Calculated properties

| formula | space group | system | method | ionization potential [eV] |
|---|---|---|---|---|
| Bi₂S₃ | R3̄c | (0001) surface plane, 9.3 Å film | HSE12 | 5.31 |
| AsScTe | Pnma | (0 1 0) surface plane, 7.8 Å film | hybrid DFT (HSE06) | 4.97 |
| CdFrI₃ | C2/m | (1 1 0) surface plane, 17.4 Å film | hybrid DFT (HSE06) | 6.75 |
| GaNiO₃ | - | thin film exposing the (001) face, about 9 Å thick ({0001} on the underlying hexagonal axes), with Sc for the outermost Ga | DFT (PBEsol) | 6.05 |
| SrNbNO2 | I4cm | (100) surface, 8.3 Å film | DFT (r2SCAN) | 5.07 |
| InSn2Sb | I-42d | (110) surface, 4.6 Å film | DFT (LDA) | 4.45 |
| vacancy-ordered double perovskite K2TiCl6 | Fm-3m | (111) surface, 5.6 Å film | HISS | 8.35 |
| LaP₂Y | R3̄m | (101̄0) surface plane, 10.6 Å film | hybrid DFT (HSE06) | 3.56 |